fluorinated monoclinic HfO₂(001) with 7.6 × 10¹⁴ bridging F atoms/cm², F atom (in F5Mo; bonded to Mo; F-Mo 1.85 Å) of reacted MoF6 (split into F5Mo (on Hf and O) and F (on Hf)), adsorbate coverage of 0.95 per nm² by HSE06 ΔSCF on r2SCAN+rVV10 geometries (remark: not checked against measurements; one of several forms of this termination; the surface is metastable, as it has a lower form; other products may be lower; less sure, as electrons probably drifted into a level that the hole pulls down) -> F 1s core-electron binding energy shift (ΔCEBE) relative to F bound to Mo in an isolated MoF₆ molecule -2.16 eV